| formula | space group | theory | computed smallest direct gap [eV] |
|---|---|---|---|
| Cd₃Hg₃S₄Se₂ | #156 | B3PW91 | 0.879 |
| GaAl2PAs2 | P3m1 | DFT (LDA) | 1.385 |